First-principles data

We ran SCAN on chromium diarsenide (P-6m2) and found that its volume is 16.8 Å³ per atom.